At the DFT-PBEsol level, a Bi2Ti(100) slab in Fddd (5.7-Å-thick slab) shows a vacuum work function of 4.3 eV.
According to HISS, a Hf2N3Sc2(001) slab in C2/m (10.8-Å-thick slab) has a vacuum work function of 3.0 eV.
According to DFT (LDA), a Ga5Hf2(100) slab in P4/mbm (14.0-Å-thick slab) has a vacuum work function of 4.2 eV.
At the DFT (LDA) level, a CuGeU(11-20) slab in P-6m2 (4.1-Å-thick slab) shows a vacuum work function of 4.5 eV.
According to DFT-PBEsol, a NbSbZr(100) slab in Pnma (14.7-Å-thick slab) has a vacuum work function of 3.2 eV.
According to hybrid DFT (HSE06), a Cu3Ni(11-20) slab in P-6m2 (6.2-Å-thick slab) (remark: doubtful) has a vacuum work function of 4.2 eV.
According to GAM, a MgNSc2(11-20) slab in P63/mmc (4.8-Å-thick slab) has a vacuum work function of 3.2 eV.
At the hybrid DFT (HSE06) level, an Ir3Mg2Zn3(010) slab in Amm2 (11.8-Å-thick slab) (remark: doubtful) shows a vacuum work function of 4.5 eV.
According to r2SCAN+rVV10, the (100) surface of Sr3Cu2Ga7 in C2/m (13.7 Å film) has a vacuum work function of 3.1 eV.
According to HISS, a CMoTi(11-20) slab in R3m (6.0-Å-thick slab) has a vacuum work function of 3.4 eV.
At the HSE12 level, an Al3Co2(10-11) slab in R-3m (4.7-Å-thick slab) shows a vacuum work function of 4.1 eV.
According to DFT (r2SCAN), an AgNi2Si(110) slab in P4/mmm (9.7-Å-thick slab) has a vacuum work function of 4.6 eV.
According to DFT (r2SCAN), a PtTeY2(11-20) slab in R3m (12.4-Å-thick slab) has a vacuum work function of 3.4 eV.
According to hybrid DFT (HSE06), a CLa6N2(110) slab in P-1 (9.3-Å-thick slab) (remark: doubtful: the cells may differ in a second way, such as a distortion that only some of them made, so their differences needn't come from the stated change) has a vacuum work function of 2.6 eV.
According to DFT (r2SCAN), an AuGaNi2(100) slab in Pmma (8.9-Å-thick slab) has a vacuum work function of 4.4 eV.
At the WC level, a CaCu4Zn2(101) slab in I4/mmm (3.9-Å-thick slab) (remark: doubtful) shows a vacuum work function of 4.0 eV.